With HSE12, we obtain for a (100) film of Cs2MoOF5 (about 10 Å thick ({110} on the underlying cubic axes), with Cl for the outermost F) an electron affinity of 3.53 eV. With HSEsol, we obtain for the AcZnAsO (100) surface [P4/nmm] (film thickness 4.1 Å) an electron affinity of 2.98 eV. Calculations on the (100) surface of K2AgAuS2 [C2/m] (12.1 Å film) with TASK yield an electron affinity of 0.35 eV. Calculations on the LiCdInSe3 (010) surface [Cm] (film thickness 6.3 Å) with PBEsol yield an electron affinity of 4.11 eV. With HSE06, we obtain for the Cs2MnBr6 (111) surface [Fm-3m] (film thickness 12.2 Å) an electron affinity of 5.40 eV. Calculations on the Sr2MgSb2 (010) surface [Cmc21] (film thickness 8.8 Å) with r²SCAN yield an electron affinity of 2.05 eV. Calculations on the ThAsS (100) surface [P4/nmm] (film thickness 7.9 Å) with TM yield an electron affinity of 3.96 eV. Calculations on the RbAuC2 (110) surface [P4/mmm] (film thickness 6.3 Å) with LDA yield an electron affinity of 2.30 eV. With PBEsol, we obtain for the CdIn4P4Se (11-20) surface [R3m] (film thickness 4.2 Å) an electron affinity of 3.68 eV. With r²SCAN, we obtain for the alpha-ThCl4 (101) surface (film thickness 11.5 Å) an electron affinity of 4.29 eV. With r²SCAN, we obtain for the ordered In0.2Ga0.8As0.2Sb0.8 (100) surface [Imm2] (film thickness 8.7 Å) an electron affinity of 3.91 eV. With r²SCAN+D4+SOC, we obtain for the CdO (11-20) surface [P63/mmc] (film thickness 9.6 Å) an electron affinity of 4.83 eV. With HSE06, we obtain for the (11-20) surface of HgGa4As4S [R3m] (4.0 Å film) (remark: doubtful: the cells may differ in a second way, such as a distortion that only some of them made, so their differences needn't come from the stated change) an electron affinity of 3.54 eV. With HSE06, we obtain for the Ba2AuP (110) surface [Fm-3m] (film thickness 8.3 Å) an electron affinity of 2.43 eV. With EV93, we obtain for the ordered In0.5Al0.5As0.25Sb0.75 (11-20) surface [P3m1] (film thickness 6.6 Å) an electron affinity of 3.97 eV. With PBEsol, we obtain for the (010) surface of MgCdTe2 [Cm] (6.9 Å film) an electron affinity of 3.57 eV. Calculations on a free-standing 2D crystal of Ag2TeI6 [P-31m] (thickness of 4 layers) with PBEsol+D3 yield an electron affinity of 4.50 eV. Calculations on a sheet of In2TeSe [P-3m1] (2 layers) with HSE06+D3 yield an electron affinity of 4.40 eV. Calculations on the (11-20) surface of MgHgS2 [R-3m] (5.9 Å film) with HSE06 yield an electron affinity of 3.30 eV. Calculations on a free-standing 2D crystal of CoCl3 [R-3] (1L) with r²SCAN+rVV10 yield an electron affinity of 5.38 eV. With HSE06, we obtain for the Cu2HfS3 (110) surface [C2/m] (film thickness 10.8 Å) an electron affinity of 4.30 eV. Calculations on the (100) surface of In5GaSb6 [C2] (20.5 Å film) with r²SCAN yield an electron affinity of 4.13 eV. With PBEsol, we obtain for the RuZnO4 (001) surface [P2/c] (film thickness 7.5 Å) an electron affinity of 6.19 eV. Calculations on the RbCaCl3 (101) surface [P4/mbm] (film thickness 6.5 Å) with HSE12 yield an electron affinity of 1.12 eV.